DFT results

| formula | space group | case | theory | remark | result |
|---|---|---|---|---|---|
| Ti3Te5Se | R3 | - | r2SCAN+SOC | doubtful: it includes the strain energy of another functional's geometry | energy of formation -0.90 eV per atom |
| tetragonal Al1 In2 Mg1 | I-4m2 | +1.5% isotropic strain within the (001) plane | r²SCAN | doubtful | energy relative to the unstrained cell 2.612 meV/atom |